Computed values

ωB97M-V//ωB97X-D3(BJ) gives the product complex of the gas-phase reaction Si(CH3)2(N(CH3)2)2 + HOSiH2OSiH2OH → Si(CH3)2(N(CH3)2)(OSiH2OSiH2OH) + HN(CH3)2 (singlet; path: proton relay through the neighboring OH; second reactant: a molecular model of a pair of neighbouring silanols; surface modeled: silica) (remark: not checked against measurements) a H_rel (298 K, separated reactants as zero) of -122.9 kJ/mol.

DFT (r2SCAN) predicts that substitutional Sn on the Ga site paired with a native O interstitial (Sn(Ga)–Oᵢ) in InGaZnO₄ (indium gallium zinc oxide) (P2/m) (row-ordered Ga/Zn, charge state -1) has a net atomic charge from Bader analysis for one O atom 1.0 Å from the center of the defect of -1.25 e, an O Bader charge averaged over 2 atoms located 2.1 Å from the center of the defect of -1.31 e, a net atomic charge from Bader analysis for one O atom 2.2 Å from the center of the defect of -1.30 e, a Zn Bader charge averaged over 2 atoms located 2.4 Å from the center of the defect of 1.35 e, a net atomic charge from Bader analysis for one O atom 2.6 Å from the center of the defect of -1.31 e and a net atomic charge from Bader analysis for one O atom 3.0 Å from the center of the defect of -1.30 e.

ωB97M-V//ωB97X-D3(BJ) predicts that gaseous SiCl3(NiPr2) (name: trichloro(diisopropylamino)silane) has a N 2p AO contribution to the ionized MO (vertical ionization) of 67 %, a C 2p AO contribution to the ionized MO (vertical ionization) of 16 %, a Cl 3p AO contribution to the ionized MO (vertical ionization) of 7 % and a √⟨r²⟩ of the orbital emptied upon vertical ionization of 1.8 Å.

r2SCAN+rVV10 predicts that the reaction O-H* + O-Si(SiCl3)Cl2* → (O)2Si(SiCl3)Cl* + HCl (later ligand exchange; following O-H* + Si2Cl6 → O-Si(SiCl3)Cl2* + HCl; the grafted Si is bonded to one O of the surface; SiCl3 = trichlorosilyl) on amorphous SiO₂ with an areal OH density of 4.1 groups/nm² (surface supercell of 1.45 nm²) (remark: one patch of a glass that a learned potential made) has a d(H–Cl) at the TS (bond formed) of 1.90 Å, a d(Si–O) at the TS (bond formed) of 1.88 Å, a d(O–H) at the TS (bond cleaved) of 1.02 Å, a d(Si–Cl) at the TS (bond cleaved) of 2.56 Å and a lower bound on the imaginary frequency of the transition state of 93 cm⁻¹.

HISS gives an O vacancy in amorphous In-Zn oxide (In:Zn = 2:1) (168-atom sample no. 7) (remark: a learned potential made the glass; not checked against measurements) a trap depth below EC of the (+2/0) level, with the energetically preferred site taken for each charge of -0.21 eV.

HSE06 on r2SCAN geometries predicts that an In atom (neighbours O at 2.07, 2.08, 2.11, 2.16 and 2.24 Å; nearest metal Zn at 3.12 Å; 3.38 Å from the defect) at interstitial H (charge 0; as H on metal; nearest metals In at 1.9 Å, Ga at 2.5 Å, In at 3.0 Å, Zn at 3.2 Å and In at 3.3 Å) in amorphous In-Ga-Zn oxide (In:Ga:Zn = 2:1:1) (remark: a learned potential made the glass; the structure isn't a minimum in HSE06; this method's Ga and In couplings were 30 to 70% too small in two measured radicals; the isotropic part lacks core polarization; this form is never the stable one in HSE06) has an a_iso(¹¹⁵In) of -38.0 MHz, a principal value of A(¹¹⁵In) with the smallest magnitude of -37.4 MHz, a principal value of A(¹¹⁵In) with the second-largest magnitude of -38.3 MHz and a strongest principal hyperfine coupling to the indium-115 nucleus of -38.4 MHz.

DFT (r2SCAN) predicts that SiOCH/Rh(100) interface with fcc Rh and a thin melt-quenched SiOCH layer (surface cell of 116 Å², layer of 47 atoms/nm², ensemble average over 2 samples) (remark: a learned potential made the layer) has a mean Rh-C nearest-neighbour distance for bonds between added atoms and the substrate of 2.09 Å, a mean Rh-H nearest-neighbour distance for bonds between added atoms and the substrate of 1.88 Å, a mean Rh-O nearest-neighbour distance for bonds between added atoms and the substrate of 2.19 Å and a mean Rh-Si nearest-neighbour distance for bonds between added atoms and the substrate of 2.41 Å.

B3LYP-D4/C-PCM with no outer waters gives aqueous [Ni(C2H3O2)(OH)(H2O)4] (octahedral, triplet, ligand bound by 1 carboxyl O; ligand, in any protonation state: acetate) a maximum harmonic frequency ω_max of 3832 cm⁻¹.